DFT results

amorphous oxide of In and Ga in the atomic ratio 1:1, O atom (bonded to 3 In and 1 Ga at 1.93 to 2.33 Å), pristine, quenched model 7 by LAK on r2SCAN geometries (remark: such values missed their lab check; a learned potential made the glass) -> C_Q(¹⁷O) 2.85 MHz